DFT results

Sc₂Cu₅Al₅ (Pmmm, no. 47)
functional: r2SCAN
resistivity–mean free path product along the worst axis: 16.4 ×10⁻¹⁶ Ω m²

Rb2KNpF6 (P21/c)
functional: r2SCAN
density of states effective mass for electrons: 0.34 m0
300 K effective density of conduction-band states NC: 4.9e+18 per cm³
energy distance to the next-lowest conduction band with the same spin orientation: 0.43 eV
E_CBM(opposite spin) − E_CBM: 0.12 eV
m*_DOS,h: 28 m0
NV (300 K): 3.8e+21 per cm³

Pd5Au7 (C2/m)
functional: r2SCAN
Pd 4d PDOS at EF (states/eV/Pd atom): 0.56
Au 5d PDOS at EF (states/eV/Au atom): 0.11

Cs₂RhCl₄F₂ (C2/m, no. 12)
functional: r2SCAN+rVV10
nearest-neighbour bond length d(Rh–F): 1.92 Å
nearest-neighbour bond length d(Rh–Cl): 2.32 Å
nearest-neighbour bond length d(Cs–F): 3.13 Å

Mg₂SbH (P2₁/m, no. 11)
functional: r2SCAN+SOC
valence-band spin-splitting energy: 0.00 meV
valence-band linear Rashba/Dresselhaus spin-splitting coefficient: 0.00 eV Å
conduction-band spin splitting: 0.00 meV
SOC-induced spin-splitting parameter α (conduction band): 0.00 eV Å

YMg₂Ni₉ (R3̄m, no. 166)
functional: r2SCAN
magnetic moment at the Y site: -0.06 μ_B

YV₆Sn₄Ge₂ (P6/mmm, no. 191)
functional: r2SCAN
Sn 5p PDOS per atom integrated over occupied states: 2.9
barycentre of the filled part of the Sn 5p band referenced to the Fermi energy: -3.06 eV
Ge 4s PDOS per atom integrated over occupied states: 1.4
barycentre of the filled part of the Ge 4s band referenced to the Fermi energy: -9.06 eV
Ge 4p PDOS per atom integrated over occupied states: 3.1
barycentre of the filled part of the Ge 4p band referenced to the Fermi energy: -3.12 eV

Sr2Ir3PtSb4 (P-4m2)
functional: r2SCAN
real part of the dielectric function at 633 nm: -3.8
imaginary permittivity ε″ at 633 nm: 9.4

Cu₆AlSn (Pmm2, no. 25)
functional: r2SCAN
mean Cu Bader volume: 13.2 Å^3
mean Al Bader volume: 8.2 Å^3
mean Sn Bader volume: 17.2 Å^3

ScAg2Zn (I-4m2)
functional: r2SCAN
Sc 3d PDOS per atom integrated over occupied states: 2.1
barycentre of the filled part of the Sc 3d band referenced to the Fermi energy: -1.96 eV
Ag 4d PDOS per atom integrated over occupied states: 9.8
barycentre of the filled part of the Ag 4d band referenced to the Fermi energy: -5.24 eV
Zn 3d PDOS per atom integrated over occupied states: 10
barycentre of the filled part of the Zn 3d band referenced to the Fermi energy: -7.56 eV

TlPd₂F₈ (C2/c, no. 15)
functional: r2SCAN
plasma energy: 2.14 eV
r.m.s. Fermi speed: 3.73 ×10⁵ m/s
ρ0 × λ: 41.6 ×10⁻¹⁶ Ω m²
smallest principal plasma frequency: 0.21 eV
largest principal plasma frequency: 3.62 eV
resistivity–mean free path product along the best axis: 14.5 ×10⁻¹⁶ Ω m²

MnPd₂Te₃ (C2/m, no. 12)
functional: r2SCAN
Fermi-level density of states g(EF) in the presence of SOC: 0.59 per eV per atom

SrHf(PO₄)₂ (C2/c, no. 15)
functional: r2SCAN
Hf 5d PDOS per atom integrated over occupied states: 1.7
hafnium 5d band centre (filled states only, valence band top at zero): -3.96 eV
P 3p PDOS per atom integrated over occupied states: 1.0
phosphorus 3p band centre (filled states only, valence band top at zero): -4.77 eV
O 2p PDOS per atom integrated over occupied states: 5.0
oxygen 2p band centre (filled states only, valence band top at zero): -2.50 eV

Cs₂CeI₆ (Fm3̄m, no. 225)
functional: r2SCAN+SOC
band gap Eg including spin-orbit coupling (r2SCAN): 0.75 eV

BaZnPF (P4/nmm)
functional: r2SCAN
Ba 5p PDOS per atom integrated over occupied states: 5.9
barium 5p band centre (filled states only, valence band top at zero): -12.88 eV
Zn 3d PDOS per atom integrated over occupied states: 10
zinc 3d band centre (filled states only, valence band top at zero): -7.03 eV
P 3p PDOS per atom integrated over occupied states: 4.8
phosphorus 3p band centre (filled states only, valence band top at zero): -2.19 eV

ScNi₂Zn₂ (C2/m, no. 12)
functional: r2SCAN
reflectance at 450 nm: 49 %
reflectance at 550 nm: 52 %
reflectance at 633 nm: 55 %
reflectance at 650 nm: 55 %